formula & symmetry & case & method & remark & result \\
\hline
protolytic elimination of CH$_4$ from InH$_2$(CH$_3$) + H$_2$ to form InH$_3$ in the gas phase & - & - & PW6B95-D3(BJ)//ωB97X-D3(BJ) & - & enthalpy of reaction at 298 K -38.4 kJ mol⁻¹ \\
substitutional Ge–V_Al pair diffusion along the Σ3 (111)[1-10] symmetric tilt grain boundary in CsCl-type IrAl & - & - & RPBE & not checked against measurements & energy of the defect at the boundary minus that of the same defect in bulk IrAl 0.45 eV \\
wurtzite GaN & No. 186 & ($\mathrm{Mn_{Ga}}$ + $\mathrm{V_{N}}$) complex, total magnetic moment 4 μB for q = +3 and 3 μB for q = +2 & r2SCAN & the spin is unsure; one charge would lose its carrier to a band; from an extrapolated curve; such values missed their lab check & Franck–Condon shift d$_{FC}$ in charge state +3, from the geometry of charge state +2 0.67 eV; Huang–Rhys factor in charge state +3, starting from the geometry of charge state +2 31 \\
chd adsorbed on Ru(0001) precovered with 1.3 dmbd per nm² & - & 1.59 nm² cell, chd: 1,3-cyclohexadiene, dmbd: 2,3-dimethylbutadiene & optB88-vdW//rev-vdW-DF2 & the same calculation in rev-vdW-DF2 missed its lab check on clean surfaces; the clean surface's cell may differ in width & shift in adsorption energy vs. the clean surface (positive if weaker) 0.20 eV \\
neutral hydrolysis of the Si–H bond of SiGe in aqueous media (cluster model: SiH(GeH$_3$)(OH)–H) & - & pure water, 3 explicit water molecules added, via the associative pathway & DLPNO-CCSD(T)/CBS//B3LYP-D4 plus ωB97M-V/SMD solvation & this method missed its lab check; the change with temperature is unreliable & log10 of the pseudo-first-order Eyring rate constant per bond in s⁻¹ at 80 °C in pure water -5.8; log10 of the pseudo-first-order Eyring rate constant per bond in s⁻¹ at 160 °C in pure water -3.9 \\
the reaction Ir(acac)(CO)2* → Ir(acac)(CO)* + CO* on Ir(111) precovered with 15.5 Zn per nm² & - & 1.61 nm² cell, acac: acetylacetonate & RPBE//rev-vdW-DF2 & it binds differently on the clean surface & E$_{TS}$(covered) − E$_{TS}$(clean), both relative to the gas phase 2.10 eV \\
amorphous indium gallium oxide with an atomic In:Ga ratio of 3:1 & - & O atom (neighbours Ga at 1.92 Å (which has 6 O), In at 2.13 Å (6 O), In at 2.20 Å (6 O), In at 2.23 Å (5 O)), sample 6, generated by quenching, no defect introduced, smeared by 1 eV, energy axis anchored to the peak position measured for ZnO & LAK with a full core hole on r2SCAN geometries & such values missed their lab check; a learned potential made the glass & onset energy of the oxygen K-edge NEXAFS spectrum at the 0.25 Mb level 531.98 eV; centroid energy of the O K-edge absorption spectrum between 528 and 548 eV 539.03 eV; O K-edge XANES peak energy (peak 1 of 2) 535.0 eV; O K-edge absorption peak energy (2nd of 2 peaks) 541.3 eV \\
Si$_3$N$_4$ on polar GaN surfaces & - & N atom (bonded to 3 Si at 1.79 to 1.82 Å; 2.4 Å from the defect's centre; 5.0 Å into the amorphous Si3N4 from the interface at the Ga face (0001) of GaN) at an N vacancy (charge -1; 3.7 Å into the amorphous Si3N4 from the interface at the Ga face (0001) of GaN) in a stack & r2SCAN ΔSCF on HSE06 geometries & atoms' shifts narrowly missed their lab check; one small model of the interface; includes a wider rearrangement of the stack; atoms move off their sites; a lower structure may be missing & N 1s core-level shift relative to the same atom in the defect-free structure -0.33 eV \\
(La,Ti):Hf$_{0.5}$Zr$_{0.5}$O$_2$, tetragonal P42/nmc, 12.5% La plus 6.25% Ti cation-site substitution with compensating vacancies on 3.12% of O sites & - & relaxed lattice parameters and positions (zero stress), one Hf$_{13}$Zr$_{13}$La$_4$Ti$_2$O$_{62}$ SQS, no configurational averaging & r2SCAN+rVV10 & not checked against measurements; the tetragonal cell is distorted, and is tetragonal only on average & one third of the trace of the optical dielectric tensor 4.90 \\
a free-standing (-111) film of 6 cation layers cut from monoclinic (P21/c) ZrO2 & - & 2×1 cell, bare, doped with 1 Si for Zr per 89 Å² cell, dopants in the outermost cation layer & r2SCAN+rVV10 & not checked against measurements & layer-resolved mean bond-vector change on doping, cation layer 1 from the dopant side 0.40 Å; layer-resolved mean bond-vector change on doping, cation layer 2 from the dopant side 0.10 Å; layer-resolved mean bond-vector change on doping, cation layer 3 from the dopant side 0.05 Å; layer-resolved mean bond-vector change on doping, cation layer 4 from the dopant side 0.02 Å; layer-resolved mean bond-vector change on doping, cation layer 5 from the dopant side 0.01 Å; layer-resolved mean bond-vector change on doping, cation layer 6 from the dopant side 0.01 Å \\
cleavage of the Si–O bond in Si(CH$_3$)(OH)$_2$-OSiH$_3$, a molecular model of low-k organosilicate glass, by aqueous HF & - & associative attack at 1 molar etchant, with 4 more water molecules included explicitly & ωB97M-V/SMD//B3LYP-D4 & this method missed its lab check & Gibbs free energy of activation ΔG‡ at 25 °C for the greatest climb from the reactants or any previously reached minimum 66.7 kJ mol⁻¹; log10 of the Eyring rate constant per bond (s⁻¹) at 25 °C and 1 M etchant 1.1; log k$_2$ (Eyring, per bond, k$_2$ in M⁻¹ s⁻¹, 25 °C, infinite dilution) 1.1 \\
interstitial oxygen near the interface between amorphous HfO$_2$ and the underlying amorphous InGaZnO$_4$ & - & 5.5 Å from interface 2 in a-HfO$_2$, coordinated by 2 Hf and 1 O in the +2 charge state and by 3 Hf in the -2 charge state & HISS & one site in one model; the defect moves or rebonds away from this site; its depth differs with its charge; the same calculation in HSE06 missed its lab check & effective correlation energy U_eff at charge state +1 -0.41 eV; effective correlation energy U_eff at charge state 0 1.18 eV \\
vapor-phase conversion of NiCl$_2$ and GeH$_4$ into NiHCl and GeH$_3$Cl by exchange of ligands & - & - & ωB97M-V//ωB97X-D3(BJ) & not checked against measurements; the saddle lies below the separated products & activation enthalpy ΔH‡ at 298 K for the triplet pathway from isolated reactants 65.3 kJ mol⁻¹ \\
I atom transfer from adsorbed Al(CH$_2$CHCH$_2$)I to the Al-terminated Ni$_2$Al$_3$(10-11) surface, leaving Al(CH$_2$CHCH$_2$)* & - & - & RPBE//rev-vdW-DF2 & this method puts whole depositions too far uphill & reaction energy with each species adsorbed separately -0.13 eV \\
silyl-transfer reaction RuOF$_4$ + Si$_2$Cl$_6$ → RuO(SiCl$_3$)F$_3$ + SiCl$_3$F in the gas phase & - & - & PBE0-D3(BJ)//ωB97X-D3(BJ) & not checked against measurements; a species has a lower, rearranged form & enthalpy of reaction at 298 K -216.7 kJ mol⁻¹ \\
amorphous indium gallium oxide with an atomic In:Ga ratio of 1:5 & - & Ga atom (bonded to 5 O; 2.62 Å from the defect) at interstitial H (charge +1; as a hydroxyl; nearest metals Ga at 2.5 Å, In at 2.6 Å, Ga at 2.6 Å, Ga at 2.7 Å and In at 2.8 Å) & LAK on r2SCAN geometries & such values missed their lab check; a learned potential made the glass; the sign means little, as η is near 1 & ⁷¹Ga NMR quadrupolar coupling parameter C_Q 16.7 MHz \\
free-standing (-111) slab of monoclinic (P21/c) Hf$_{0.5}$Zr$_{0.5}$O$_2$ with 6 cation layers & - & Hf and Zr in alternate planes, 2×1 cell, bare, doped with 1 Si for Hf per 88 Å² cell, dopants in the outermost cation layer & r2SCAN+rVV10 & not checked against measurements; the k-mesh can miss a band edge & IP (surface near the dopants) 7.26 eV; ionisation energy of the far face 6.83 eV; electron affinity (EA) at the face closest to the dopants 3.29 eV; depth of the conduction band minimum below the vacuum level of the far face 2.87 eV; calculated VBM–CBM gap (counting any surface states) 4.0 eV \\
amorphous indium gallium oxide with an atomic In:Ga ratio of 1:1 & - & H atom (neighbours Ga at 1.61 Å (which has 3 O), In at 2.14 Å (5 O); nearest O at 2.39 and 2.48 Å) at an O vacancy holding one H (charge -1; as H on metal; the missing O was bonded to 3 In and 1 Ga; nearest metals Ga at 1.9 Å, In at 2.4 Å, In at 2.6 Å, In at 2.7 Å and In at 3.1 Å) & LAK on r2SCAN geometries & such values missed their lab check, which had only other elements; a learned potential made the glass; it may ionize in a larger cell; metals trap two of the electrons, and in HSE06 such forms are almost never as stable as charge +1; includes a lasting rearrangement of the glass & ²H quadrupole coupling constant C_Q 0.065 MHz; asymmetry η$_Q$ of the quadrupole coupling tensor 0.46 \\
wurtzite AlN with Li on 2.08% of the cation sites and Hf on 4.17% of the cation sites & - & stress-free, one quasi-random Al45Hf2LiN48 cell, lowest unconstrained path found for polarization reversal in 48 formula units & r2SCAN+rVV10 & not checked against measurements & ferroelectric switching barrier 80.5 meV per formula unit \\
amorphous 2:3:1 indium-gallium-zinc oxide & - & O atom (bonded to 1 In, 2 Ga and 1 Zn; 3.79 Å from the defect) at interstitial H (charge +1; as a hydroxyl; nearest metals Zn at 2.5 Å, In at 2.7 Å, Zn at 2.7 Å, In at 2.8 Å and Ga at 3.1 Å) & r2SCAN & not checked against measurements; a learned potential made the glass; includes a lasting rearrangement of the glass; without the cell's charged background, about 0.2 eV higher per unit of positive charge; with the core hole its sign may differ & O 1s binding energy shift in the initial-state approximation, relative to the O mean in the pristine film 0.01 eV; ΔE$_B$(O 1s, initial state) with respect to the same site in the defect-free cell 0.00 eV \\
rutile GeO$_2$ (P42/mnm) containing 7.5×10²⁰ cm⁻³ substitutional Ce on Ge sites (2.08% site fraction) & - & supercell with periodic neutral dopants, lattice constants from r2SCAN for the undoped host, mmm site, no spin-orbit & r2SCAN & not checked against measurements; another form is close in energy, and other methods may prefer it & host-core-aligned shift of the valence band maximum (VBM) with doping 0.008 eV; VBM spectral weight 97 %; projection of the VBM state onto Ce 0.0 %; CBM shift upon doping, with host-core alignment 0.136 eV; Bloch spectral weight of the CB edge 93 %; Ce character of the CBM 0.1 % \\
diamond cubic Si & No. 227 & ($\mathrm{In_{Si}}$ + $\mathrm{O_{i}}$) complex, total magnetic moment 1 μB for q = 0 and 0 μB for q = -1 & HSE06 & the pair isn't bound at some charges; one vibration describes it poorly; from an extrapolated curve; such values missed their lab check & Huang–Rhys factor in charge state 0, starting from the geometry of charge state -1 13 \\
Mo(110)-(2×1) with 0.5 ML of O in threefold hollow sites & - & surface Mo atom (bonded to 2 O and 10 Mo, and to N of the adsorbate; 1.0 Å below the adsorbate-free surface's top heavy atom) beside reacted Hf(NEtMe)4 (split into C9H24HfN3 (on Mo and O) and C3H8N (on Mo)), adsorbed at a surface density of 0.55 × 10¹⁴ per cm² & r2SCAN+rVV10 & other products may be lower & d$_{min}$(Mo–O) 2.08 Å; Mo-O bond length (max) 2.09 Å; shortest Mo–Mo bond length 2.56 Å; maximum bond distance r$_{max}$(Mo–Mo) 3.28 Å; Mo–N bond length to the adsorbate 2.21 Å \\
vapor-phase conversion of Si(CH$_3$)$_2$(OCH$_3$)$_2$ and Al(CH$_3$)$_3$ into Si(CH$_3$)$_3$(OCH$_3$) and Al(CH$_3$O)(CH$_3$)$_2$ by exchange of ligands & - & - & r2SCAN-D4//ωB97X-D3(BJ) & not checked against measurements & enthalpy of reaction at 298 K -27.5 kJ mol⁻¹ \\
cubic HfN & No. 225 & $\mathrm{Bi_{Hf}}$ & r2SCAN & - & Bader charge on Bi 1.53 e; local magnetic moment on Bi 0 μB; defect relaxation volume 9.6 Å3; closest Bi-N contact 2.37 Å \\
β-Si$_3$N$_4$(0001) with 6.0 × 10¹⁴ Si-H and 6.0 × 10¹⁴ NH cm⁻² & - & etch step (*N)2(*NH)SiH + HF(g) + NH3(g) → (*N)(*NH)SiHF + *NH + NH3(g) (HF breaking the Si-N back bond (to *N), with NH3 as the proton's relay), supercell cross-section 1.50 nm² & rev-vdW-DF2//r2SCAN+rVV10 & not checked against measurements & energy of co-adsorption of both molecules prior to reaction (exothermic negative) -1.11 eV; net energy change from isolated reactants to isolated products 0.08 eV; rxn energy (sep. reactants → sep. products, best site found) -0.39 eV; reaction energy from separated reactants to adsorbed products -0.23 eV \\
Al_N in the TiN(001)/a-Ta$_2$O$_5$/TiN(001) stack with 5.2 excess O per nm² & - & 1.5 Å from the electrode surface plane at interface 1, coordinated by 5 Ti, 8.6×10¹³ cm⁻² & r2SCAN & one site in one model; the defect moves or rebonds away from this site; includes a wider rearrangement of the stack; only its sign was checked against measurements & change in the barrier to electrons at the gate electrode (positive when the effective work function goes up) -0.51 eV \\
α-quartz SiO$_2$ & No. 154 & ($\mathrm{C_{O}}$ + $\mathrm{P_{Si}}$) complex, total magnetic moment 1 μB for q = +2 and 2 μB for q = +1, metastable configuration at q = +1 & HISS & one charge is never the lowest (negative U); it has rearranged away from the named sites; a lower electronic state was found; the pair isn't bound at some charges; such values missed their lab check & vertical luminescence energy for conduction-band electron capture, initial defect charge +2 1.55 eV; E$_{opt}$ (vertical), electron photoionization to the conduction band from charge +1 7.03 eV; vertical transition energy for radiative hole capture, initial charge state +1 1.95 eV; vertical optical ionization energy, hole to the valence band, initial charge state +2 7.42 eV \\
alpha-Al$_2$O$_3$ & - & ($\mathrm{C_{Al}}$ + $\mathrm{Mg_{Al}}$) complex, charge +3, C1 symmetry, local vibrational mode: the highest of 3, mainly a stretch of O-C & PBEsol at r2SCAN's lattice & its lab check passed, but had no case like this; the ground state's spin is unsure & harmonic vibrational frequency 1441 cm^-1 \\
wurtzite ZnO & P63mc & Ru on Zn's site, net spin 4 μB at charge +2 and 5 μB at charge +1, in a metastable form at charge +2 & r2SCAN & this method missed its lab check & (2+/+) thermodynamic transition level above the valence band edge 0.36 eV; (2+/+) thermodynamic transition level below the conduction band edge 0.90 eV \\
amorphous GeO2 & - & one H2O molecule, at one cell's bottleneck, centred 2.01 Å from the nearest atom of the undisturbed glass, closest contact H to O 1.93 Å & r2SCAN+rVV10 & a learned potential made the glass; one of the path's saddles is unconfirmed, so the barrier may be too low; a lower path may be missing & distance covered in the barrier-crossing hop 0.8 Å; maximum displacement of any glass atom between the initial and final states of the hop 0.3 Å; activation energy for that single hop out of the shallower well (coarser computational settings) 0.07 eV; saddle-point energy of that single hop relative to its lower-energy endpoint (lower-precision settings) 0.18 eV \\
Ga$_2$O$_3$ in the amorphous state & - & O atom (bonded to 3 Ga; 2.67 Å from the defect) at an O vacancy with one H 3.0 Å away (charge -1; as H on metal; the missing O was bonded to 3 Ga; the metals nearest to the vacant site are Ga at 1.5 Å, Ga at 1.8 Å, Ga at 2.3 Å, Ga at 3.2 Å and Ga at 3.5 Å) & r2SCAN & not checked against measurements; a learned potential made the glass; metals trap two of the electrons; without the cell's charged background, about 0.2 eV higher per unit of positive charge; with the core hole its sign may differ & O 1s binding energy shift in the initial-state approximation, relative to the O mean in the pristine film 0.03 eV; ΔE$_B$(O 1s, initial state) with respect to the same site in the defect-free cell 0.11 eV \\